Simulation summary

## bare Rh(111), C atom (bonded to H, 2 C and Ru; C-C 1.41 to 1.43 Å, C-Ru 2.27 Å; one of 5 alike) of intact adsorbed RuCp2, coverage 1.01 per nm²
PBEsol ΔSCF on r2SCAN+rVV10 geometries results
remark: its lab check passed, but had no case like this; partly dissociated, with a bond stretched by over 18%; at best metastable, as a reacted form is lower
C 1s binding energy (referenced to the Fermi level, calibrated to one measured line): 284.54 eV

## uncovered (110) face of tungsten, C atom (in C5H13O2Si; bonded to 2 H, C and Si) of reacted Si(nPr)(OMe)3 (split into C5H13O2Si (on W) and CH3O (on W)), coverage 0.67 per nm²
PBEsol ΔSCF on r2SCAN+rVV10 geometries results
remark: its lab check passed, but had no case like this; other products may be lower
C 1s binding energy (referenced to the Fermi level, calibrated to one measured line): 284.34 eV

## bare monoclinic ZrO2(-111), C atom (bonded to 3 H and N; C-N 1.45 Å; one of 7 alike) of intact adsorbed Zr(NMe2)4, coverage 0.75 per nm²
PBEsol ΔSCF on r2SCAN+rVV10 geometries results
remark: its lab check passed, but had no case like this; at best metastable, as a reacted form is lower
binding energy Eb of the carbon 1s level with respect to the vacuum level of the surface without adsorbates (calibrated to one measured line): 290.49 eV

## clean TiN(100) surface, C atom (in C4H10Ga; bonded to 2 H, C and Ga; one of 2 alike) of the adsorbed product of the step GaEt3 → GaEt2* + Et*, coverage 0.86 per nm²
r2SCAN ΔSCF on r2SCAN+rVV10 geometries results
remark: its lab check passed, but had no case like this; the product may have lower forms
C 1s binding energy (referenced to the Fermi level, calibrated to one measured line): 284.16 eV

## (010) β-Ga2O3 hydroxylated to 5.8 bridging and 5.8 terminal OH/nm², C atom (in C4H10Ga; bonded to 2 H, C and Ga; C-C 1.54 Å, C-Ga 1.97 Å) of the adsorbed product of the step O-H* + GaEt3 → O-GaEt2* + C2H6, coverage 0.73 per nm²
HSE06 ΔSCF on r2SCAN+rVV10 geometries results
remark: its lab check passed, but had no case like this; the product may have lower forms
binding energy Eb of the carbon 1s level with respect to the vacuum level of the surface without adsorbates (calibrated to one measured line): 288.53 eV

## hydroxylated α-Al2O3(0001), with 15.3 bridging OH per nm², C atom (in C8H17Cu2N2; bonded to 3 H and C; C-C 1.53 Å; one of 4 alike) of the adsorbed product of the step O-H* + [Cu(iPr-amd)]2 → O-Cu2(iPr-amd)* + HiPr-amd (iPr-amd = N,N'-diisopropylacetamidinato), coverage 0.73 per nm²
PBEsol ΔSCF on r2SCAN+rVV10 geometries results
remark: its lab check passed, but had no case like this; the product may have lower forms
binding energy Eb of the carbon 1s level with respect to the vacuum level of the surface without adsorbates (calibrated to one measured line): 289.24 eV

## α-cristobalite SiO2(101) slab with single (Q3) silanols at a coverage of 4.9 nm⁻², C atom (in C12H21O5Ti; bonded to 3 C and Ti; C-C 1.46 to 1.53 Å, C-Ti 2.18 Å) of the adsorbed product of the step O-Ti(C5Me5)(OMe)2* + O3 → O-Ti(OMe)2(C5Me5O3)* (earlier: Ti(C5Me5)(OMe)3 binds at O-H and loses OMe as MeOH), coverage 0.61 per nm²
r2SCAN ΔSCF on r2SCAN+rVV10 geometries results
remark: its lab check passed, but had no case like this; the product may have lower forms
binding energy Eb of the carbon 1s level with respect to the vacuum level of the surface without adsorbates (calibrated to one measured line): 289.51 eV

## 0.25 ML O(hcp)/Ru(0001)-(2×2), C atom (bonded to 2 H and 2 F) of intact adsorbed CH2F2, coverage 0.99 per nm²
PBEsol ΔSCF on r2SCAN+rVV10 geometries results
remark: its lab check passed, but had no case like this
C 1s binding energy (referenced to the Fermi level, calibrated to one measured line): 288.96 eV

## hydroxylated (-111) surface of monoclinic HfO2 with 2.3 terminal and 2.3 bridging OH groups per nm², C atom (bonded to 3 H and B, and to Hf of the surface) of intact adsorbed BMe3, coverage 0.76 per nm²
r2SCAN ΔSCF on r2SCAN+rVV10 geometries results
remark: its lab check passed, but had no case like this
binding energy Eb of the carbon 1s level with respect to the vacuum level of the surface without adsorbates (calibrated to one measured line): 288.14 eV

## bare β-Si3N4(0001), C atom (bonded to 3 H and C; C-C 1.53 Å; one of 3 alike) of intact adsorbed W(NtBu)2(NMe2)2, coverage 0.67 per nm²
PBEsol ΔSCF on r2SCAN+rVV10 geometries results
remark: its lab check passed, but had no case like this; the surface is metastable, as it has a lower form; partly dissociated, with a bond stretched by over 18%
binding energy Eb of the carbon 1s level with respect to the vacuum level of the surface without adsorbates (calibrated to one measured line): 290.07 eV

## clean NiSi(010) slab (Miller indices referred to the Pnma cell with b shortest), C atom (bonded to 3 H and C; one of 2 alike) of intact adsorbed AlMe2(OiPr), coverage 0.44 per nm²
RPBE ΔSCF on r2SCAN+rVV10 geometries results
remark: its lab check passed, but had no case like this; the thin slab distorts; the surface is metastable, as it has a lower form; at best metastable, as a reacted form is lower
C 1s binding energy (referenced to the Fermi level, calibrated to one measured line): 285.09 eV

## hydroxyl-covered wurtzite-type ZnO(0001) bearing 5.6 bridge-bonded OH groups per square nanometer, C atom (bonded to 3 H and C; one of 2 alike) of intact adsorbed iPrOH, coverage 0.92 per nm²
PBEsol ΔSCF on r2SCAN+rVV10 geometries results
remark: the slab has an unscreened polarization field; the slab's own field lowers the top's lines by roughly 0.2 eV against the substrate's; at best metastable, as a reacted form is lower; a bond of the surface opens
binding energy Eb of the carbon 1s level with respect to the vacuum level of the surface without adsorbates (calibrated to one measured line): 288.78 eV

## clean C54-TiSi2(001) slab, C atom (in C5H5; bonded to H and 2 C, and to Ti of the surface; one of 5 alike) of reacted TiCp(NMe2)3 (split into C6H18N3Ti (on Si and Ti) and C5H5 (on Ti)), coverage 0.64 per nm²
r2SCAN ΔSCF on r2SCAN+rVV10 geometries results
remark: its lab check passed, but had no case like this; the thin slab distorts; the surface is metastable, as it has a lower form; other products may be lower
C 1s binding energy (referenced to the Fermi level, calibrated to one measured line): 284.45 eV

## hydroxylated hexagonal La2O3(0001) (10.0 OH/nm²), C atom (in C6H17HfN2O; bonded to 3 H and C; one of 2 alike) of the adsorbed product of the step O-Hf(NEtMe)3* + H2O → O-Hf(NEtMe)2(OH)* + HNEtMe (earlier: Hf(NEtMe)4 binds at O-H and loses NEtMe as HNEtMe), coverage 0.83 per nm²
r2SCAN ΔSCF on r2SCAN+rVV10 geometries results
remark: its lab check passed, but had no case like this; one of several forms of this termination; the surface is metastable, as it has a lower form; the product may have lower forms; a little less sure, as it converged slowly
binding energy Eb of the carbon 1s level with respect to the vacuum level of the surface without adsorbates (calibrated to one measured line): 288.68 eV

## amorphous InGaZnO4 with a surface OH density of 6.9 nm⁻², C atom (in C3H7AlO; bonded to 3 H and C; one of 2 alike) of the adsorbed product of the step O-H* + O-AlMe(OiPr)* → (O)2Al(OiPr)* + CH4 (earlier: AlMe2(OiPr) monomer binds at O-H and loses Me as CH4), coverage 0.86 per nm²
HSE06 ΔSCF on r2SCAN+rVV10 geometries results
remark: its lab check passed, but had no case like this; one small patch, and a learned potential made the glass; the surface is metastable, as it has a lower form; the product may have lower forms
binding energy Eb of the carbon 1s level with respect to the vacuum level of the surface without adsorbates (calibrated to one measured line): 289.71 eV

## Ge(100)-(2×1) with every dimer capped by one OH and one H, the OH groups aligned on one side of the row, C atom (in C2H6Al; bonded to 3 H and Al; one of 2 alike) of the adsorbed product of the step O-H* + AlMe3 → O-AlMe2* + CH4, coverage 0.78 per nm²
PBEsol ΔSCF on r2SCAN+rVV10 geometries results
remark: its lab check passed, but had no case like this; the product may have lower forms
binding energy Eb of the carbon 1s level with respect to the vacuum level of the surface without adsorbates (calibrated to one measured line): 287.84 eV

## clean Cu2O(111) surface, C atom (in CH3; bonded to 3 H, and to O of the surface) of reacted AlMe2Cl (split into CH3AlCl (on Cu and O) and CH3O (with O from the slab, with no bond to the surface)), coverage 0.81 per nm²
r2SCAN ΔSCF on r2SCAN+rVV10 geometries results
remark: its lab check passed, but had no case like this; another termination may be more stable; the surface is metastable, as it has a lower form; other products may be lower; less sure, as electrons probably drifted into a level that the hole pulls down
binding energy Eb of the carbon 1s level with respect to the vacuum level of the surface without adsorbates (calibrated to one measured line): 291.68 eV

## bare AlN(10-10), C atom (bonded to 3 C and Ru; one of 2 alike) of intact adsorbed Ru(EtCp)2, coverage 0.59 per nm²
r2SCAN ΔSCF on r2SCAN+rVV10 geometries results
remark: its lab check passed, but had no case like this; partly dissociated, with a bond stretched by over 18%
binding energy Eb of the carbon 1s level with respect to the vacuum level of the surface without adsorbates (calibrated to one measured line): 289.55 eV

## Si(100)-(2×1) with every dimer capped by one OH and one H, the OH groups aligned on one side of the row, C atom (bonded to 3 H and B; one of 3 alike) of intact adsorbed BMe3, coverage 0.85 per nm²
r2SCAN ΔSCF on r2SCAN+rVV10 geometries results
remark: its lab check passed, but had no case like this; the surface is metastable, as it has a lower form
binding energy Eb of the carbon 1s level with respect to the vacuum level of the surface without adsorbates (calibrated to one measured line): 287.55 eV

## hydroxylated SnO2(110) surface of rutile carrying 4.7 terminal plus 4.7 bridging OH per nm², C atom (in C2H5O; bonded to 3 H and C) of the adsorbed product of the step OH* + EtOH → OEt* + H2O, coverage 0.78 per nm²
r2SCAN ΔSCF on r2SCAN+rVV10 geometries results
remark: its lab check passed, but had no case like this; the product may have lower forms
binding energy Eb of the carbon 1s level with respect to the vacuum level of the surface without adsorbates (calibrated to one measured line): 289.79 eV

## uncovered (111) face of copper, C atom (in C2H5; bonded to 2 H and C, and to 3 Cu of the surface) of the adsorbed product of the step ZnEt* → Zn* + Et* (earlier: ZnEt2 dissociates at its bond to Et), coverage 1.14 per nm²
PBEsol ΔSCF on r2SCAN+rVV10 geometries results
remark: its lab check passed, but had no case like this; the product may have lower forms
C 1s binding energy (referenced to the Fermi level, calibrated to one measured line): 283.85 eV

## Mo(110) with one threefold-site O atom per two top-layer Mo atoms (2×1 periodicity), C atom (in C9H24HfN3; bonded to 2 H, N and C; one of 3 alike) of reacted Hf(NEtMe)4 (split into C9H24HfN3 (on Mo and O) and C3H8N (on Mo)), coverage 0.55 per nm²
PBEsol ΔSCF on r2SCAN+rVV10 geometries results
remark: its lab check passed, but had no case like this; other products may be lower; the hole is probably overscreened in this small cell; a charge-transfer final state, so the main line may lie higher
C 1s binding energy (referenced to the Fermi level, calibrated to one measured line): 285.94 eV

## Si0.5Ge0.5(100), with OH on each dimer's Si and H on its Ge, on alternate sides of the row, C atom (in C2H5; bonded to 3 H and C) of reacted ZnEt2 (split into C2H5Zn (on Ge and O) and C2H5 (on Si)), coverage 0.82 per nm²
HSE06 ΔSCF on r2SCAN+rVV10 geometries results
remark: its lab check passed, but had no case like this; one random arrangement of the alloy; other products may be lower
binding energy Eb of the carbon 1s level with respect to the vacuum level of the surface without adsorbates (calibrated to one measured line): 289.09 eV

## hydroxyl-terminated bixbyite In2O3(111) with 3.4 bridging OH groups per square nanometer, C atom (in C3H9Si; bonded to 3 H and Si; one of 3 alike) of reacted SiMe3Cl (split into C3H9Si (on O) and Cl (on In)), coverage 0.56 per nm²
r2SCAN ΔSCF on r2SCAN+rVV10 geometries results
remark: its lab check passed, but had no case like this; other products may be lower
binding energy Eb of the carbon 1s level with respect to the vacuum level of the surface without adsorbates (calibrated to one measured line): 287.88 eV